DFT results

With our DFT code (PBE), we obtain for TiC on 2.8 nm HfO2 and 0.4 nm SiO2, oxygen plane with 3 N, contact plane with 4 W a threshold voltage of 0.107 V, a channel charge density of 10.1 10¹²/cm², a Φ$_{m}$,eff of 4.31 eV and a work per unit area to separate the interface into two free surfaces of 6.44 J/m².
With r²SCAN, we obtain for CaSm$_{2}$CF$_{4}$ in R$\bar{3}$m (remark: 4f levels left out) a calculated E$_{g}$ of 1.5 eV.
With our DFT code (r2SCAN, Freysoldt), we obtain for threefold vacancy beside Zr and Al in polar HfO2 at Δμ(O) = −2 eV (remark: Fermi level 2 eV below the conduction edge) an E$_{form}$ of 3.77 eV.
With r²SCAN, we obtain for Sc$_{2}$Co in I4/mcm a D$_{calc}$ of 4.40 g cm⁻³ and a DOS(E$_{F}$) of 1.04 per eV per atom.
With our DFT code (r2SCAN), we obtain for GaN doped to 10^17.4 cm⁻³ with magnesium and grown at 1100 °C in 10^0 bar of hydrogen with the anion chemical potential a fraction 1 of the way from the anion-poor to the anion-rich limit (remark: hydrogen from H2 or its compound with the anion, whichever gives it the lower chemical potential) an E$_{F}$ (T = 300 K) of 0.196 eV and an E$_{A}$ − E$_{V}$ of 0.218 eV.
Calculations on the LiTlO$_{2}$(01$\bar{1}$8) surface in R$\bar{3}$m with r2SCAN+rVV10 (remark: perhaps lowered by a distortion) yield a surface energy σ of 0.4 J/m².
Calculations on the Mg$_{3}$Hf$_{3}$Pd$_{2}$(001) surface in P4/mmm with PET-MAD, on a structure that it relaxed and DFT didn't yield a hydrogen adatom adsorption energy E$_{ad}$ predicted by an ML potential on its own relaxed structure of -0.16 eV, a CO adsorption energy from relaxation with a machine-learned potential of -1.22 eV and a hydrogen adsorption energy minus CO adsorption energy, relaxed and evaluated with a machine-learning interatomic potential of 1.06 eV.
With r2SCAN+U, we obtain for FeAsO$_{4}$ in P$\bar{1}$ a D$_{calc}$ of 3.92 g cm⁻³ and a decomposition energy ΔE$_{d}$ (compound minus competing phases) of -33 meV atom⁻¹. Measurements on FeAsO4 (monoclinic, P21/c) find a density of 4.32 g/cm³ (single crystal, specific gravity).
Calculations on La6ThO10(O2) in C2/m with r²SCAN yield a D$_{calc}$ of 6.99 g cm⁻³, a decomposition energy ΔE$_{d}$ (compound minus competing phases) of 21 meV atom⁻¹ and an E$_{coh}$ per atom of 6.92 eV per atom.
With VASP (RPBE), we obtain for the Au$_{3}$In overlayer on Au(111) (300 °C, 100 Pa) a lowest second-layer exchange energy of 0.04 eV, an activation energy for O + H of 0.55 eV and an OH + H activation energy (E$_{a}$) of 0.40 eV.
Calculations on Ba$_{2}$PdH$_{2}$ in I4/mmm with GGA-PBEsol yield a D$_{calc}$ of 5.68 g cm⁻³ and a DOS(E$_{F}$) of 0.60 per eV per atom.
Calculations on Bi on the Pb site in matlockite-type PbBrF with r2SCAN+rVV10, against HSE06's band edges yield a donor level below the conduction band minimum of 0.24 eV, an acceptor level above the VBM of 3.35 eV and a deepest defect transition level, from the nearer of the VBM and CBM of 0.24 eV.
With GGA-PBE, we obtain for BaScSn in I4/mmm a heat of formation of -0.6 eV per atom.
Calculations on LuIrIn in Pnma with r²SCAN yield a heat of formation of -0.8 eV per atom.
Calculations on BAs with 15% BP, doped with 10^19 cm⁻³ Be, grown at 800 °C with anion share 0.5 with VASP (PBEsol) (remark: in holes, at the solubility limit) yield a log10 of the doping limit in cm⁻³ of 19.55.
With r²SCAN, we obtain for Li$_{2}$Hf(CN$_{2}$)$_{3}$ in R$\bar{3}$c a magnetic moment of 0.0 Bohr magnetons per atom.